At the PET-OMat-S (machine-learned potential) level, ordered Mg0.5Cd0.5Te (space group P-4m2, No. 115) (uniaxially strained by -2.4% along [001], zero transverse strain) shows a lowest optical phonon at the zone centre (negative if imaginary) of 41.46 cm⁻¹. At the r2SCAN meta-GGA level, TaSi (space group Cmmm, No. 65) shows a density of 11.14 g/cm³, a mean distance to the nearest neighbour of 2.585 Å, a lattice constant a of 3.551 Å, a lattice constant b of 4.672 Å, a lattice constant c of 3.757 Å and a mean distance from the Ta site to its 12 nearest neighbours of 2.839 Å. At the AM05 level, BaSrRu2O6 (space group Imm2) (-1.5% uniaxial strain along [010]) shows a calculated band gap of 0.0 eV. At the DFT-LDA level, Mo7CrN8 (space group Cm) (-1.5% biaxial strain in the (001) plane) shows a density of states within about 0.4 eV of the Fermi level of 0.453 states/eV per atom.